InGaZnO4 (amorphous, quench rate = 270 K/ps), O atom (bonded to 2 Ga and 1 Zn; 3.74 Å from the defect) at interstitial H (charge +1; as a hydroxyl; nearest metals Ga at 2.3 Å, Ga at 2.7 Å, Zn at 2.7 Å, In at 2.8 Å and Zn at 3.0 Å) / HSE06 on r²SCAN geometries (remark: such values missed their lab check; a learned potential made the glass) / electric quadrupole coupling constant C_Q of the O-17 nucleus: 4.32 MHz